compound & symmetry & system & method & remark & result \\
\hline
Co at the coincidence interface of Rh(111) with β-Si3N4(0001) & - & most stable site, one solute atom per 1.56 nm², matched at 25:3 surface cells, rotated by 30°, Si3N4 strained by 2% and 2% & r2SCAN & an idealized interface, with no sites tried inside the Si3N4 & smallest Co-Rh spacing around the Co solute 2.64 angstrom; atoms-in-molecules (AIM) charge of the Co solute atom 0.53 e; Hirshfeld magnetic moment of the Co solute 2.20 μ_B; Voronoi volume of the Co solute 13.4 Å³ \\
bare m-HfO2(-111) surface & - & one impact of a neutral 25 eV Ar atom, incident along the normal, on a line that passes 0.80 Å from O 1.2 Å below the top and 1.59 Å from Hf 1.2 Å below the top, slab at 0 K, at the moment of the greatest force on the projectile & r²SCAN molecular dynamics & one trajectory, not a mean & force acting on the projectile 27.5 eV/Å; d(projectile–nearest Hf) 1.84 angstrom; depth of the impinging particle referenced to the topmost atom of the host (positive downwards) 0.24 angstrom; projectile's kinetic energy 4.77 eV \\
CH3I(a) → CH3(a) + I(a) on the (110) face of CsCl-prototype RuSi terminated by both Ru and Si & - & - & RPBE//rev-vdW-DF2 & not checked against measurements & reaction energy with each species adsorbed separately -0.64 eV \\
CoSi2 & #225 & Cu diffusion via vacancies, on Co's site, paired with a vacancy of Co & r2SCAN & not checked against measurements & binding energy of the solute–vacancy pair (positive values mean binding) -0.02 eV \\
Ir(111)-(2×2)-O (θ = 1/4, fcc sites) & - & Si atom (bonded to H and 3 Cl, and to O and Ir of the surface) of intact adsorbed SiHCl3, coverage 0.98 per nm² & r²SCAN on r²SCAN+rVV10 geometries & partly dissociated, with a bond stretched by over 18%; at best metastable, as a reacted form is lower & ground-state QTAIM charge of Si 2.60 e; Si Bader charge (core-hole state, incl. hole charge) 1.75 e; core-hole-induced increase in the adsorbate's Bader electron count (overestimates CT) 1.07 \\
the reaction Ru(EtCp)(dmpd)(g) + 22/3 H2(g) → Ru(s) + 16/3 C2H4(g) + 10/3 CH4(g) & - & dmpd: 2,4-dimethylpentadienyl & r²SCAN+rVV10//rev-vdW-DF2 & this method missed its lab check, putting depositions too far uphill & electronic energy of reaction -1.84 eV; ΔrG at 200 °C, pi = 1 bar for every gas -2.34 eV; ΔrG at 300 °C, pi = 1 bar for every gas -2.62 eV; ΔrG at 400 °C, pi = 1 bar for every gas -2.87 eV \\
Fe-doped Σ5 (310)[001] symmetric tilt grain boundary of bcc Mo & - & most stable interstitial site, one solute atom per 0.78 nm² & r2SCAN & this method missed its lab check & solute binding energy relative to a substitutional site in bulk Mo, negative if bound 0.40 eV \\
Au2Lu & #139 & r2SCAN structure & r²SCAN+SOC + Boltzmann transport with a constant mean free path & the same calculation in r2SCAN missed its lab check & weak-field ordinary Hall coefficient at 295 K with the magnetic field along the a axis -1.78 ×10⁻¹⁰ m³/C; ordinary Hall coefficient R0 in the low-field limit (T = 295 K, H ∥ c, negative for electrons) 3.29 ×10⁻¹⁰ m³/C; low-field ordinary Hall constant at 295 K, averaged over field directions (positive if hole-like) -0.092 ×10⁻¹⁰ m³/C \\
α-Al2O3 & - & Pt-on-Al substitution (Pt_Al), charge +1, no free-carrier scattering, 1e20 defects/cm³, 300 K, relaxation-time approximation & PBEsol (partly with r²SCAN force constants) + T-matrix and Boltzmann transport & the same calculation in r2SCAN missed its lab check on dopants that give free carriers; the defect's scattering is probably a little low & phonon frequency f_50 at 50% of the accumulated κph 4.9 THz; MFP at the 50% point of the phonon thermal conductivity accumulation function 24 nm \\
Ga2O3 & C2/m & β-gallia-type structure, axes b < c < a, β = 104°, in shear on (001) along [010], other stresses relaxed & RPBE & - & shear force per unit deformed area at 7.9% shear strain 1.63 GPa; shear force per unit deformed area at 8.8% shear strain 1.21 GPa; shear force per unit deformed area at 10.5% shear strain -0.17 GPa \\
amorphous SiO2 surface with Si-CH3 species at an areal density of 4.1 nm⁻² & - & surface Si atom (bonded to 3 O, and to O of the adsorbate; 1.5 Å below the adsorbate-free surface's top heavy atom) beside reacted acetone (turned into C4H9O (with CH3 from the slab, on Si)), coverage 0.69 per nm² & PBEsol ΔSCF on r²SCAN+rVV10 geometries & its lab check passed, but had no case like this; one small patch, and a learned potential made the glass; other products may be lower & Si 2p3/2 binding energy (referenced to the vacuum level of the adsorbate-free surface, calibrated to one measured line) 107.57 eV; Si 2p3/2 binding energy shift relative to the substrate peak -0.26 eV \\
clean Si(001)-2×1 having a lone arsenic atom in the subsurface position just under the site & - & reaction SiH2Cl2(g) → SiHCl2* + H* (dissociative adsorption) at the two atoms of one dimer (bare Si and bare Si), 2.36 nm² cell & transition-state theory on HSE06-D3(BJ)//r²SCAN+rVV10 & r2SCAN+rVV10 missed its lab check on barriers; its electronic state is in doubt & log k (base 10, s⁻¹) referenced to the adsorbed state, T = 800 °C 10.8; log k (base 10, s⁻¹) referenced to the adsorbed state, T = 1000 °C 10.9 \\
GeNb3S6 & #193 & r2SCAN structure & r²SCAN+SOC & - & Sharvin conductance per unit area through the (0001) plane 0.0564 ×10¹⁵ S/m²; Sharvin conductance per unit area through the (10-10) plane 0.266 ×10¹⁵ S/m²; Sharvin conductance per unit area through the (11-20) plane 0.266 ×10¹⁵ S/m²; Sharvin conductance per unit area through the (10-11) plane 0.250 ×10¹⁵ S/m² \\
nickeline (NiAs) & #194 & (11-20) top surface, current along [0001], single crystal with fully diffuse surfaces & r²SCAN + a Boltzmann size-effect model & not checked against measurements; its bulk resistivity comes from a calculation that missed its lab check; the lattice has imaginary phonons at 295 K in one or more functionals & electrical resistivity as a 5 nm thin film at 295 K 23.2 μΩ cm; electrical resistivity as a 10 nm thin film at 295 K 18.4 μΩ cm; electrical resistivity as a 20 nm thin film at 295 K 15.9 μΩ cm \\
Ge(110) surface covered with adsorbed chlorine & - & neutral Si atom on Ge's site, 1.36 nm² cell & RPBE//r²SCAN+rVV10 & r2SCAN+rVV10 missed its lab check; includes the strain of a crowded layer & segregation energy from the 6th layer to the outermost layer, negative when segregation is favoured -0.40 eV; total-energy difference E_2nd layer − E_6th layer -0.07 eV; total-energy difference E_3rd layer − E_6th layer 0.00 eV; segregation energy to the 4th atomic layer from the 6th (negative = energetically favored) 0.00 eV \\
Ca and Zr co-doped wurtzite AlN (8.33% and 8.33% of cation sites, respectively) & - & (0001) film at -2% biaxial strain, one quasi-random Al40Ca4Zr4N48 cell, single domain & LDA & the same calculation in r2SCAN+rVV10 missed its lab check & d33,f (clamped film, out-of-plane) 4.38 pm/V \\
Hf0.5Zr0.5O2:Lu (Pca2₁, 6.25% cation-site substitution, 1.56% of O sites vacant for charge balance) & - & stress-free, one quasi-random Hf15Zr15Lu2O63 cell, lowest unconstrained path found for polarization reversal in 32 formula units & r²SCAN+rVV10 & - & volume per cation site at the transition state 33.67 Å³; calculated E_gap (at the transition state) 4.25 eV \\
bare Cu(111) & - & reaction [C6H6N]* + Hf(OiPr)4 → OiPr* + [C6H6N]Hf(OiPr)3 (Hf(OiPr)4 = tetraisopropoxohafnium) at a full inhibitor layer of aniline (bound by aniline → C6H6N* + ½ H2; 5.4 per nm²), less one molecule per cell,, 1.48 nm² cell, gas at 10 Pa & transition-state theory on r²SCAN+rVV10 & not checked against measurements; a surface atom is drawn up, over an unknown barrier; an inhibitor lifts off the surface, over an unknown barrier; from a constrained structure, not a true saddle; with estimated vibrations & log10 of the attempt frequency for reaction from the adsorbed state in s⁻¹ at 250 °C 11.9; lg(k/s⁻¹) for the reaction starting from the adsorbed state, 250 °C -16.8 \\
gas-phase reaction SiCl(CH3)3 → SiCl(CH2)(CH3)2 + H & - & - & rev-vdW-DF2//PBE0-D3(BJ) & not checked against measurements & ΔHr(T = 298 K) 424.1 kJ/mol \\
Pt(CH3)2(CO) + H2 → PtH2(CH3)2(CO) (gas phase, oxidative addition) & - & - & transition-state theory with Eckart tunneling on r²SCAN-D4//ωB97X-D3(BJ) & the same calculation in ωB97M-V missed its lab check on rates; needs a change of spin, so may be far slower; may be far slower at low pressure; a path in another spin may be far faster; strong spin-orbit coupling is left out & log10 of the high-pressure-limit rate constant (cm³ molecule⁻¹ s⁻¹) for the triplet pathway at 100 °C -34.9; log10 of the high-pressure-limit rate constant (cm³ molecule⁻¹ s⁻¹) for the triplet pathway at 200 °C -29.9; log10 of the high-pressure-limit rate constant (cm³ molecule⁻¹ s⁻¹) for the triplet pathway at 300 °C -26.6; log10 of the high-pressure-limit rate constant (cm³ molecule⁻¹ s⁻¹) for the triplet pathway at 400 °C -24.2 \\
C2H2(ads) → 2 CH(ads) on Rh(111) with 23.8 preadsorbed B atoms per nm² & - & 1.01 nm² cell & optB88-vdW//rev-vdW-DF2 & the same calculation in rev-vdW-DF2 missed its lab check on clean surfaces' barriers; the surface itself rearranges; the layer rearranges into a lower form than its reference; the layer has a lower arrangement that the search missed; counts from the reactant's rearranged layer; the top may be too high, as its layer is in a higher form than the reactant's & reaction barrier measured from the adsorbed reactant 1.07 eV; reverse activation energy relative to the separately adsorbed products 0.98 eV \\
otherwise clean 2×1-reconstructed Ge(001) under an in-plane strain of −3.0% & - & reaction H* + H* → H2(g) (recombinative desorption) at the two atoms of one dimer (Ge-H and Ge-H), 2.41 nm² cell & HSE06-D3(BJ)//r²SCAN+rVV10 & r2SCAN+rVV10 missed its lab check on barriers; a higher saddle may lie on the way; other bonds change too; the surface rearranged as it relaxed & energy barrier 1.97 eV; reverse barrier from the adsorbed products 0.90 eV \\
dissociative (e,2e) reaction of gas-phase WHF2 leading to neutral WF2 and the H⁺ ion & - & - & ωB97M-V//ωB97X-D3(BJ) & not checked against measurements; a ground state's spin is unsure & thermochemical threshold at 0 K 15.86 eV \\
amorphous In-Zn oxide (In:Zn = 1:3) & - & O atom (bonded to 2 In and 2 Zn; to 2 In and 1 Zn without the defect; 2.93 Å from the defect) at interstitial H (charge -1; as H on metal; nearest metals Zn at 1.7 Å, In at 1.9 Å, Zn at 2.6 Å, Zn at 2.8 Å and Zn at 3.2 Å) & HSE06 on r²SCAN geometries & such values missed their lab check; a learned potential made the glass; usually not the lowest form at this charge & ¹⁷O quadrupole coupling constant (C_Q) 4.38 MHz \\
H loss from CH3C(CH)CH* to give CH2C(CH)CH* and H* on the Si-terminated (10-11) facet of hexagonal-phase MoSi2 & - & - & RPBE//rev-vdW-DF2 & - & reaction barrier measured from the adsorbed reactant 1.13 eV \\
aqueous cleavage of the Ge-O bond of Ge(OH)3-OSiH3 (a cluster model of SiGe's oxide) by two HF & - & 3 further explicit waters, etchant at 1 mol/L, its parts already together, associative path & ωB97M-V/SMD//B3LYP-D4 & this method missed its lab check; the change with temperature is unreliable & overall free-energy barrier ΔG‡ (80 °C, largest climb from the reactants or any earlier minimum) 51.1 kJ/mol; common logarithm of the transition-state theory (TST) rate per bond per second with 1 molar pre-associated etchant at 80 °C 5.3 \\
clean Si(001)-(2×1) with its surface layer replaced by Ge & - & reaction Bi (adatom) + Ge (top layer) → Bi (top layer) + Ge (adatom) (an adatom's exchange into the top layer), 2.36 nm² cell & RPBE//r²SCAN+rVV10 & not checked against measurements & ΔE_rxn -0.30 eV \\
two-atom system of uncharged Al and Ru in free space & - & lowest electronic state found, relative to the separate atoms & scalar-relativistic LDA & not checked against measurements & pair potential V(r) at r = 0.5 Å 1085.5 eV; pair potential V(r) at r = 0.6 Å 613.0 eV; pair potential V(r) at r = 0.7 Å 371.8 eV; pair potential V(r) at r = 0.8 Å 233.1 eV; pair potential V(r) at r = 0.9 Å 147.1 eV; pair potential V(r) at r = 1 Å 91.49 eV \\
clean (111) facet of bixbyite-structured In2O3 & - & Cl atom (bonded to 3 In of the surface) of reacted MoO2Cl2 (split into ClMoO2 (on In and O) and Cl (on In)), coverage 0.56 per nm² & r²SCAN+rVV10 & other products may be lower & length of the shortest bond from chlorine to surface indium 2.59 angstrom; maximum Cl–In bond distance to the substrate 2.81 angstrom; height z (z = 0 at the top heavy atom of the adsorbate-free surface) 0.7 angstrom \\
lone gold atom on a free-standing one-layer 1T-HfSe2 membrane with two Se vacancies, one in each face and as near each other as possible & - & - & r²SCAN+rVV10 & not checked against measurements; the empty opening is metastable; leaving the opening costs more & permeation barrier across the sheet, referenced to the landing site 0.88 eV \\
amorphous InGaZnO4 of low density (5.24 g/cm³) & - & O atom (neighbours In at 2.01 Å (which has 4 O), In at 2.11 Å (4 O), In at 2.14 Å (6 O); 2.23 Å from the defect) at an O vacancy (charge +1; the missing O was bonded to 2 In and 1 Zn; nearest metals Zn at 1.9 Å, In at 2.3 Å, In at 2.5 Å, Ga at 3.1 Å and Ga at 3.8 Å) & LAK on r²SCAN geometries & a learned potential made the glass; this form is never the stable one in HSE06 & Ns↑ − Ns↓ in the atom's PAW sphere 0.007 electrons; p-orbital spin population in the atom's PAW sphere 0.036 electrons \\
binding of neutral C2H5NO2 to [TaO(OH)3(H2O)2] in water yielding [Ta(C2H4NO2)(OH)4] and 2 H2O & - & ligand, in any protonation state: acetohydroxamate & ωB97M-V/SMD//B3LYP-D4 with no outer waters & not checked against measurements, and ωB97M-V/SMD's mean absolute error on binding constants is 8.1 log units & log10(Keq) at T = 25 °C 9.5; ΔG°_rxn(25 °C) -54.3 kJ/mol \\